## clean (110) surface of NiAl, F atom (bonded to Al of the surface) of reacted SF4 (split into S (on Al and Ni), 2 × F (on Al and Ni) and 2 × F (on Al)), coverage 1.08 per nm²
r²SCAN+rVV10 results
remark: other products may be lower
F(adsorbate)-Al(surface) bond distance: 1.73 Å
height h above the top non-H atom of the adsorbate-free slab: 1.4 Å

## AlN(0001) surface with three F atoms per four surface Al atoms, surface F atom (bonded to Al; 0.2 Å below the adsorbate-free surface's top heavy atom) beside reacted HCl (split into Cl (on Al) and H (on F)), coverage 1.00 per nm²
r²SCAN+rVV10 results
remark: the slab has an unscreened polarization field; other products may be lower
F-Al bond distance: 1.70 Å